DFT results

1. amorphous HfO2 with 6.7 F atoms/nm², O atom (bonded to H and C, and to Hf of the surface; donating an H bond to F) of intact adsorbed MeOH, coverage 0.84 per nm²: PBEsol ΔSCF on r2SCAN+rVV10 geometries (remark: its lab check passed, but had no case like this; one small patch, and a learned potential made the glass; the surface is metastable, as it has a lower form; a bond of the surface opens) BE(O 1s) relative to E_vac of the surface prior to adsorption (single-line experimental calibration) 539.53 eV, ΔEB(O 1s) relative to the substrate line 3.75 eV